Calculations on the gas-phase oxidative addition RuCl4 + N2H4 → Ru(NH2)2Cl4 with ωB97M-V//ωB97X-D3(BJ) (remark: this method missed its lab check on activation energies; a ground state's spin is unsure; spin-contaminated) yield an enthalpy of the transition state at 298 K relative to the separated reactants for step 2 of 2 on the triplet pathway of 59.3 kJ mol⁻¹.
With PW6B95-D3(BJ)//ωB97X-D3(BJ), we obtain for the gas-phase ligand exchange Cu(hfac)(cod) + BH3 → CuH(cod) + BH2OC(CF3)(CHC(CF3)(O)) (cod: 1,5-cyclooctadiene, hfac: hexafluoroacetylacetonate) (remark: not checked against measurements) a singlet TS enthalpy at 298 K with respect to the isolated reactants (step 2 of 2) of 72.6 kJ mol⁻¹.
With r²SCAN-D4//ωB97X-D3(BJ), we obtain for the gas-phase protolysis MoCp2Cl2 + HI → MoCpCl2I + CpH (remark: the same calculation in ωB97M-V missed its lab check on activation energies) a singlet TS enthalpy at 298 K with respect to the isolated reactants (step 2 of 2) of 90.5 kJ mol⁻¹.
With ωB97M-V//ωB97X-D3(BJ), we obtain for the gas-phase reaction Ta(NH₂)Br₄ + NH₃ → Ta(NH₂)₂Br₃ + HBr (remark: this method missed its lab check on activation energies) a singlet TS enthalpy at 298 K with respect to the isolated reactants (step 1 of 2) of 22.9 kJ mol⁻¹.
With ωB97M-V//ωB97X-D3(BJ), we obtain for the gas-phase oxidative addition of CH₄ to the iridium complex Ir(hfac)(CO), yielding IrH(hfac)(CH₃)(CO) (hfac: hexafluoroacetylacetonate) (remark: this method missed its lab check on activation energies) a singlet TS enthalpy at 298 K with respect to the isolated reactants (step 2 of 2) of -91.8 kJ mol⁻¹.